{"compound": "monoclinic ordered FeSe1.5S0.5", "space_group": "Pm, #6", "method": "r2SCAN", "nb": 3.930, "index of refraction (polarization at polar angle 14° from z, azimuth 0° from x)": 4.225, "index of refraction (polarization at polar angle 76° from z, azimuth 180° from x)": 4.481}
{"compound": "C5H8LiNO4", "space_group": "P1", "method": "r²SCAN and r²SCAN+rVV10", "index of refraction (polarization at polar angle 10° from z, azimuth 21° from x)": 1.537, "index of refraction (polarization at polar angle 85° from z, azimuth −99° from x)": 1.610, "index of refraction (polarization at polar angle 82° from z, azimuth 170° from x)": 1.631}
{"compound": "monoclinic Cu2MgSiTe3S", "space_group": "Cm, #8", "method": "r2SCAN", "index of refraction (polarization at polar angle 89° from z, azimuth 180° from x)": 2.813, "nb": 2.911, "index of refraction (polarization at polar angle 1° from z, azimuth 0° from x)": 3.014}
{"compound": "hexagonal NaSm3SiS7", "space_group": "P6_3, #173", "method": "r2SCAN", "n (E ⊥ c)": 2.504, "refractive index nc (E ∥ c)": 2.524}
{"compound": "monoclinic BaMg3GeN4", "space_group": "Cm, #8", "method": "r2SCAN", "index of refraction (polarization at polar angle 33° from z, azimuth 180° from x)": 2.335, "index of refraction (polarization at polar angle 57° from z, azimuth 0° from x)": 2.368, "nb": 2.387}
{"compound": "BaCuPS4", "space_group": "I-4", "method": "r²SCAN and r²SCAN+rVV10", "n (E ⊥ c)": 2.358, "refractive index nc (E ∥ c)": 2.165}
{"compound": "BaAu2GeSeS3", "space_group": "P1", "method": "r²SCAN and r²SCAN+rVV10", "index of refraction (polarization at polar angle 55° from z, azimuth −90° from x)": 2.425, "index of refraction (polarization at polar angle 35° from z, azimuth 98° from x)": 2.518, "index of refraction (polarization at polar angle 86° from z, azimuth 3° from x)": 2.706}
{"compound": "trigonal lead borophosphate (PbBPO5)", "space_group": "P3_121, #152", "method": "r2SCAN", "n (E ⊥ c)": 1.841, "refractive index nc (E ∥ c)": 1.878}
{"compound": "orthorhombic CaB2C6", "space_group": "Fmm2, #42", "method": "r2SCAN", "index of refraction for a-polarized light": 3.740, "nb": 1.876, "refractive index nc (E ∥ c)": 3.587}
{"compound": "orthorhombic Nd4O4Se3", "space_group": "Amm2, #38", "method": "r2SCAN", "index of refraction for a-polarized light": 3.389, "nb": 2.342, "refractive index nc (E ∥ c)": 2.217}
{"compound": "rhombohedral bismuth scandate (BiScO3)", "space_group": "R3m, #160", "method": "r2SCAN", "n (E ⊥ c)": 2.212, "refractive index nc (E ∥ c)": 2.138}
{"compound": "triclinic ZnInGaTeSe3", "space_group": "P1, #1", "method": "r²SCAN and r²SCAN+rVV10", "index of refraction (polarization at polar angle 58° from z, azimuth 32° from x)": 2.673, "index of refraction (polarization at polar angle 80° from z, azimuth 128° from x)": 2.692, "index of refraction (polarization at polar angle 34° from z, azimuth −126° from x)": 2.720}